r2SCAN-D4//PBE0-D3(BJ) predicts that the gas-phase reaction Ti(NMe2)3(O2CH) → Ti(NMe2)3 + O2CH (remark: not checked against measurements) has a bond-breaking enthalpy at 298 K of 464.5 kJ/mol.